Within CCSD(T)//ωB97X-D3(BJ), O atom loss from gaseous OsOF4 to form OsF4 (remark: not checked against measurements; some of this molecule's thresholds have a large triples correction; a ground state's spin is unsure) is found to have a bond dissociation energy at 0 K of 4.74 eV.
the gas-phase dissociation Hf(NMe2)(OEt) → Hf(OEt) + NMe2 was studied in CCSD(T)//ωB97X-D3(BJ) (remark: not checked against measurements), where its bond dissociation energy at 0 K equals 3.97 eV.
Within B2GP-PLYP-D3(BJ)//ωB97X-D3(BJ), the gas-phase dissociation La(OH)(OiPr)2 → La(OH)(OiPr) + OiPr (remark: not checked against measurements) is found to have a bond dissociation energy at 0 K of 4.74 eV.
Within B2GP-PLYP-D3(BJ)//ωB97X-D3(BJ), the gas-phase dissociation Cu(Me-amd)2 → Cu(Me-amd) + Me-amd (Me-amd: N,N'-dimethylacetamidinato) (remark: not checked against measurements) is found to have a bond dissociation energy at 0 K of 2.43 eV.
Within ωB97M-V//ωB97X-D3(BJ), bond scission in a free Mn(CF3)(CO)5 molecule to form Mn(CF3)(CO)4 and CO (remark: not checked against measurements) is found to have a bond dissociation energy at 0 K of 1.40 eV.
the gas-phase dissociation WCl5(NMe3) → WCl5 + NMe3 was studied in ωB97M-V//ωB97X-D3(BJ) (remark: not checked against measurements), where its bond dissociation energy at 0 K equals 1.11 eV.
the gas-phase dissociation Y(iPr-fmd)3 → Y(iPr-fmd)2 + iPr-fmd (iPr-fmd: N,N'-diisopropylformamidinato) was studied in PBE0-D3(BJ)//ωB97X-D3(BJ) (remark: not checked against measurements), where its bond dissociation energy at 0 K equals 5.12 eV.
MoCl5(tetrahydrofuran) → MoCl4(tetrahydrofuran) + Cl• (gas phase) (thf: tetrahydrofuran) was studied in r2SCAN-D4//ωB97X-D3(BJ) (remark: not checked against measurements), where its bond dissociation energy at 0 K equals 2.10 eV.
Within PBE0-D3(BJ)//ωB97X-D3(BJ), the gas-phase dissociation Ru(NH2)(hfac)(CO)2 → Ru(NH2)(CO)2 + hfac (hfac: hexafluoroacetylacetonato) (remark: not checked against measurements) is found to have a bond dissociation energy at 0 K of 3.54 eV.
Within B2GP-PLYP-D3(BJ)//ωB97X-D3(BJ), the gas-phase dissociation YCl2(NEt2) → YCl2 + NEt2 (remark: not checked against measurements) is found to have a bond dissociation energy at 0 K of 3.85 eV.
the gas-phase dissociation Ge(hmds)(OH) → Ge(hmds) + OH (hmds: bis(trimethylsilyl)amido) was studied in PBE0-D3(BJ)//ωB97X-D3(BJ) (remark: not checked against measurements), where its bond dissociation energy at 0 K equals 4.22 eV.
the gas-phase dissociation Ni(CO)2(N2) → Ni(CO)2 + N2 was studied in CCSD(T)//ωB97X-D3(BJ) (remark: not checked against measurements; some of this molecule's thresholds have a large triples correction), where its bond dissociation energy at 0 K equals 0.69 eV.
the gas-phase dissociation SbMe2(tBu) → SbMe2 + tBu was studied in PBE0-D3(BJ)//ωB97X-D3(BJ) (remark: not checked against measurements), where its bond dissociation energy at 0 K equals 2.03 eV.
the gas-phase dissociation W(CO)4(NMe3) → W(CO)4 + NMe3 was studied in ωB97M-V//ωB97X-D3(BJ) (remark: not checked against measurements), where its bond dissociation energy at 0 K equals 1.73 eV.
Within B2GP-PLYP-D3(BJ)//ωB97X-D3(BJ), the gas-phase dissociation MnCp(CO)2(PF3) → MnCp(CO)(PF3) + CO (remark: not checked against measurements; the double hybrid and the other functionals disagree; a ground state's spin is unsure; spin-contaminated) is found to have a bond dissociation energy at 0 K of 3.43 eV.
the gas-phase dissociation Ti(NMe2)3(OSiH3) → Ti(NMe2)2(OSiH3) + NMe2 was studied in r2SCAN-D4//ωB97X-D3(BJ) (remark: not checked against measurements), where its bond dissociation energy at 0 K equals 3.32 eV.
Within CCSD(T)//ωB97X-D3(BJ), the gas-phase dissociation Nb(OEt)2 → Nb(OEt) + OEt (remark: not checked against measurements; a structure keeps a stray imaginary mode) is found to have a bond dissociation energy at 0 K of 5.39 eV.
the gas-phase dissociation SiF2(OtBu) → SiF2 + OtBu was studied in CCSD(T)//ωB97X-D3(BJ) (remark: not checked against measurements), where its bond dissociation energy at 0 K equals 2.99 eV.
Within CCSD(T)//ωB97X-D3(BJ), F atom loss from gaseous FeF2(CO)2 to form FeF(CO)2 (remark: not checked against measurements; a ground state's spin is unsure; spin-contaminated) is found to have a bond dissociation energy at 0 K of 4.80 eV.
the gas-phase dissociation CrCpF → CrCp + F was studied in B2GP-PLYP-D3(BJ)//ωB97X-D3(BJ) (remark: not checked against measurements), where its bond dissociation energy at 0 K equals 5.60 eV.
Within B2GP-PLYP-D3(BJ)//ωB97X-D3(BJ), the gas-phase dissociation Mg(NH2)(NHtBu) → Mg(NH2) + NHtBu (remark: not checked against measurements) is found to have a bond dissociation energy at 0 K of 3.32 eV.
Within PBE0-D3(BJ)//ωB97X-D3(BJ), the gas-phase dissociation Ti(OtBu)4 → Ti(OtBu)3 + OtBu (remark: not checked against measurements) is found to have a bond dissociation energy at 0 K of 4.08 eV.
the gas-phase dissociation SnCl2(OEt) → SnCl(OEt) + Cl was studied in CCSD(T)//ωB97X-D3(BJ) (remark: not checked against measurements), where its bond dissociation energy at 0 K equals 1.72 eV.
Within ωB97M-V//ωB97X-D3(BJ), the gas-phase dissociation MnCp(CO)2(PF3) → MnCp(CO)2 + PF3 (remark: not checked against measurements; the double hybrid and the other functionals disagree; a ground state's spin is unsure) is found to have a bond dissociation energy at 0 K of 1.83 eV.
the gas-phase dissociation BMe3(SMe2) → BMe3 + Me2S was studied in PBE0-D3(BJ)//ωB97X-D3(BJ) (remark: not checked against measurements), where its bond dissociation energy at 0 K equals 0.37 eV.
the gas-phase dissociation MgCp(NCO) → MgCp + NCO was studied in CCSD(T)//ωB97X-D3(BJ) (remark: not checked against measurements), where its bond dissociation energy at 0 K equals 4.93 eV.
Within ωB97M-V//ωB97X-D3(BJ), the gas-phase dissociation SbMe2(NiPr2) → SbMe2 + NiPr2 (remark: not checked against measurements) is found to have a bond dissociation energy at 0 K of 2.19 eV.
Within ωB97M-V//ωB97X-D3(BJ), the gas-phase dissociation NbCl5(OMe2) → NbCl5 + Me2O (remark: not checked against measurements) is found to have a bond dissociation energy at 0 K of 0.79 eV.
the gas-phase dissociation SeMe(tBu) → SeMe + tBu was studied in PBE0-D3(BJ)//ωB97X-D3(BJ) (remark: not checked against measurements), where its bond dissociation energy at 0 K equals 2.35 eV.
Within ωB97M-V//ωB97X-D3(BJ), the gas-phase dissociation W(C2Me2)(CO)5 → W(CO)5 + MeC≡CMe (C2Me2: 2-butyne) (remark: not checked against measurements) is found to have a bond dissociation energy at 0 K of 1.39 eV.
Within CCSD(T)//ωB97X-D3(BJ), the gas-phase dissociation GeCl3(OMe) → GeCl2(OMe) + Cl (remark: not checked against measurements) is found to have a bond dissociation energy at 0 K of 3.95 eV.
Within B2GP-PLYP-D3(BJ)//ωB97X-D3(BJ), the gas-phase dissociation Ti(tBu)(OMe)3 → Ti(tBu)(OMe)2 + OCH3 (remark: not checked against measurements) is found to have a bond dissociation energy at 0 K of 4.69 eV.